First-principles data

| Crystal | Space group | Theory | Fröhlich coupling constant α of the more strongly coupled carrier (r2SCAN phonons) |
|---|---|---|---|
| AgAl₃As₂Se₂ | P4̄m2 | r²SCAN's bands and phonons, by Fröhlich's formula | 0.6 |